BaCo2Sn2 in I4/mmm by vdW-DF-cx => electronic DOS in a window of about ±0.2 eV centered on the Fermi energy 0.813 states/eV per atom, spin polarisation near the Fermi level 15.36 %, largest atomic spin magnetic moment 0.460 Bohr magnetons
Ti4CdAg in P4/mmm by DFT (PBEsol) => density ρ 6.657 g/cm3, nearest-neighbor distance averaged over all atoms 2.801 Å, a-axis lattice constant 2.845 Å, unit-cell edge length c 12.69 Å, average of the 12 shortest interatomic distances from the Cd site 3.003 Å
Li4SrSb2 in R-3m, shear strain of +4.5% between the [1-100] and [0001] directions by r2SCAN meta-GGA => strain energy Es 3.028 meV/atom, shear stress 0.914 GPa
YWN3 in R3c, at 2.5 GPa by DFT (PBEsol) => computed lowest direct band-gap energy E_dir 1.544 eV
Cs2AgAuTe2 in P-6m2, +0.5% uniaxial strain along [0001] by r2SCAN50 => computed lowest direct band-gap energy E_dir 2.650 eV, strain energy Es 0.095 meV/atom, σ_uniaxial (tensile > 0) 0.170 GPa
ZrPd3Si2 in P6/mmm by HISS => cell volume per atom 15.8 A^3/atom
bismuth oxyselenide in I4/mmm, +1% axial strain in the [100] direction by r2SCAN meta-GGA (remark: without LO-TO splitting) => highest phonon wavenumber at q = 0 (without LO–TO splitting) 430 cm-1
ordered K2Sr2As0.5P0.5Bi in I4mm by DFT (PBEsol) => computed band gap Eg 0.73 eV
Zn3TeS2 in I212121 by optB88-vdW => orientationally averaged effective hole mass (harmonic average) 0.380 m0
SrRhGe3 in I4mm by HSE06 hybrid DFT => cell volume per atom 20.0 A^3/atom
LaGe2TaO8 in I-4m2 by DFT (PBEsol) => lowest ω_opt(Γ) (< 0 if imaginary) 55.45 cm-1, mean clamped-ion dielectric constant 4.614, average κL at room temperature 3.390 W/m·K, κph(300 K) perpendicular to the c axis 3.290 W/m·K, orientation-averaged phonon thermal conductivity at room temperature for isotopically pure material 3.397 W/m·K, polarization-averaged long-wavelength refractive index 2.148
LiBaAlSb2 in I-4m2 by HSE06 hybrid DFT => computed lowest direct band-gap energy E_dir 0.950 eV
ordered In0.25Al0.75P0.5As0.5 in Cm by B1WC => computed lowest direct band-gap energy E_dir 2.565 eV
A15 vanadium-gallium in Pm-3n, +3% biaxial (001) strain at constant perpendicular cell length by r2SCAN meta-GGA => electronic DOS in a window of about ±0.2 eV centered on the Fermi energy 1.675 states/eV per atom, strain energy Es 25.85 meV/atom, average in-plane stress (tensile positive) 9.859 GPa
KTlCu2Br4 in I222 by DFT (PBEsol) => cell volume per atom 29.2 A^3/atom
SeO2 in P42/mbc by HSE06+D3(BJ) => computed band gap Eg 5.19 eV